Computed values

Calculations on ZrV2Pd9 (R-3m) with r2SCAN yield a formation energy per atom of -0.5 eV atom⁻¹.